formula & space group & case & method & result \\
\hline
Cu2ZnSnS4 & I-42m & - & sX-LDA & calculated widest DOS gap near the Fermi level E$_F$ 1.241 eV; calculated energy separation between the highest filled and lowest empty states 1.241 eV \\
Y2VO5 & C2/c & Fe substituting for V, 1 in 4 & HSE & calculated widest DOS gap near the Fermi level E$_F$ 2.310 eV; calculated energy separation between the highest filled and lowest empty states 2.310 eV; M$_{tot}$ per cell 7 μB; maximum local spin moment 3.915 μB \\
2H delafossite cuprous aluminate & - & Zr replacing Al (Zr$_{\mathrm{Al}}$), 1 out of 8 & HSE & calculated widest DOS gap near the Fermi level E$_F$ 2.796 eV; calculated energy separation between the highest filled and lowest empty states 0.000 eV \\
ZnIn$_3$AsTe$_4$ & P1 & - & r²SCAN & calculated widest DOS gap near the Fermi level E$_F$ 1.114 eV; calculated energy separation between the highest filled and lowest empty states 1.114 eV \\